Simulation summary

An O vacancy (charge +1; the missing O was bonded to 2 In and 1 Zn; nearest metals Zn at 1.9 Å, In at 2.0 Å, In at 2.0 Å, Ga at 3.3 Å and Zn at 3.6 Å) in InGaZnO4 quenched into the amorphous state at 3 K ps⁻¹ was studied in LAK on r2SCAN geometries (remark: not checked against measurements; a learned potential made the glass; this form is never the stable one in HSE06), where its standard deviation of the full EPR spectrum due to In, Ga and H hyperfine splittings equals 184.4 mT, its overall ESR hyperfine broadening from In, Ga and H nuclei (standard deviation σ, single dominant nucleus excluded) equals 122.5 mT and its PR_spin (fraction of cell, ≈170 atoms) equals 0.077.